DFT results

Crystal & Symmetry & Functional & Remark & ω_max(Γ) [cm⁻¹] \\
\hline
W2Rh & Fd-3m, cubic & PBEsol & without LO-TO splitting & 264 \\
Nb6WPt & I4/mmm, tetragonal & PBEsol & without LO-TO splitting & 245 \\